Cr6RuCoN2 (chromium ruthenium cobalt nitride) (space group No. 123) was studied in SevenNet-l3i5 (machine-learned potential) (remark: without LO-TO splitting), where its maximum zone-center phonon frequency (no LO-TO splitting) equals 875 cm⁻¹.

Within PBE, Sr2Hg4TlIn intermetallic (space group No. 166) (remark: without LO-TO splitting) is found to have a maximum zone-center phonon frequency (no LO-TO splitting) of 105 cm⁻¹.